{"compound": "Sc-Cu compound ScCu4", "space_group": "#87", "method": "r2SCAN meta-GGA", "plasma frequency [eV]": 4.68, "r.m.s. Fermi speed [×10⁵ m/s]": 6.02, "figure of merit ρ_0λ [×10⁻¹⁶ Ω m²]": 14.3, "minimum unscreened plasma frequency [eV]": 4.51, "largest intraband plasma frequency [eV]": 5.01, "ρλ product along the best axis [×10⁻¹⁶ Ω m²]": 12.5}
{"compound": "Y8AgGe3Te4", "space_group": "R-3m", "method": "r2SCAN+rVV10", "ΔE_f [eV per atom]": -1.27}
{"compound": "Sr-Ag-Zn compound Sr2Ag3Zn2", "space_group": "#12", "method": "r2SCAN meta-GGA", "bulk modulus B_0 [GPa]": 46}
{"compound": "Y2TiPt9", "space_group": "P4/mmm", "method": "r2SCAN meta-GGA", "ε′(633 nm)": 14, "imaginary part of the dielectric function at 633 nm": 34}
{"compound": "Na2Co3Cl8", "space_group": "R-3m", "method": "r2SCAN+U", "distance between the nearest cobalt and chlorine atoms [angstrom]": 2.46, "distance between the nearest sodium and chlorine atoms [angstrom]": 2.78}
{"compound": "YbPdGe2 (ytterbium palladium germanide)", "space_group": "#71", "method": "r2SCAN meta-GGA", "calculated band gap E_g [eV]": 0.00}
{"compound": "Ba-Ag-Ga compound Ba2AgGa", "space_group": "#11", "method": "r2SCAN meta-GGA", "bulk modulus B_0 [GPa]": 25}
{"compound": "Cs2MnAlS4 (cesium manganese aluminum sulfide)", "space_group": "#70", "method": "HSE06 hybrid DFT", "calculated smallest direct band-gap energy E_g,dir [eV]": 1.33}
{"compound": "infinite-layer BaCuO2", "method": "r2SCAN meta-GGA", "plasma frequency [eV]": 0.67, "r.m.s. Fermi speed [×10⁵ m/s]": 1.77, "figure of merit ρ_0λ [×10⁻¹⁶ Ω m²]": 212, "minimum unscreened plasma frequency [eV]": 0.06, "largest intraband plasma frequency [eV]": 0.82, "ρλ product along the best axis [×10⁻¹⁶ Ω m²]": 142}
{"compound": "Rb6AuI3Br2", "space_group": "#12", "method": "r2SCAN+rVV10", "occupation n_4p per Rb atom": 6.0, "centroid of the occupied Rb 4p PDOS (E_VBM = 0) [eV]": -9.68, "occupation n_5d per Au atom": 10, "centroid of the occupied Au 5d PDOS (E_VBM = 0) [eV]": -0.95, "occupation n_5p per I atom": 5.7, "centroid of the occupied I 5p PDOS (E_VBM = 0) [eV]": -0.75}
{"compound": "La4Ni3Ga", "space_group": "Pmm2", "method": "r2SCAN meta-GGA", "occupation n_5d per La atom": 2.3, "occupied La 5d band centre relative to E_F [eV]": -1.83, "occupation n_4f per La atom": 0.2, "occupied La 4f band centre relative to E_F [eV]": -1.41, "occupation n_3d per Ni atom": 8.9, "occupied Ni 3d band centre relative to E_F [eV]": -1.78}
{"compound": "BaPa2F11 (barium protactinium fluoride)", "space_group": "#72", "method": "r2SCAN meta-GGA", "electronic density of states at the Fermi level N(E_F) [per eV per atom]": 0.56}